Calculations on AsBeGaTe (space group R3m) with r2SCAN+rVV10 yield a formation enthalpy of -0.43 eV per atom.
Calculations on N substituting for O in K2OPbTe (space group P-1) with the study of a defect (r2SCAN, against HSE06's band edges) yield a ΔHf of the defect at EF = E_VBM + Eg/2 in its most favorable growth limit of 3.05 eV.
With HSEsol, we obtain for I4K2Pb (space group Cmmm) a calculated min. direct gap of 3.83 eV, a ρ of 3.91 g/cm³ and a decomposition energy (negative if stable) of 0 meV/atom.
Calculations on PdS2 (space group Pbca) with DFT-HSE06 yield a calculated band gap of 1.22 eV.